First-principles data

compound & system & functional & backward pull on the GeF unit 145.3 fs into the trajectory [eV/Å] & backward pull on the GeF unit 179.8 fs into the trajectory [eV/Å] & backward pull on the GeF unit 220.3 fs into the trajectory [eV/Å] \\
\hline
initially bare Ge(100), with buckled dimers (p(2×2)), then modified (added HF: 1.6 per nm²) & recoil ejection of GeF from the surface, kick along the outward normal to the group GeF as a whole, which has 3 Ge-Ge bonds to the surface and whose Ge lies 1.68 Å below the highest atom, 1.28 nm² cell at 0 K, one trajectory after a recoil of 6.676 eV & r²SCAN molecular dynamics & 0.71 & 0.37 & 0.23 \\